rock-salt PbTe in Fm-3m / HSEsol / calculated band gap: 1.15 eV [expt.: band gap 0.3 eV (rock-salt)]
SnZnO₂ in P4mm, at a pressure of 6 GPa / r2SCAN+rVV10 / lattice constant a: 3.765 Å / lattice constant c: 4.029 Å / density: 6.283 g/cm³ / mean distance to the nearest neighbour: 2.031 Å / shortest distance from O to its first shell of neighbours: 1.985 Å / longest distance from O to its first shell of neighbours: 2.170 Å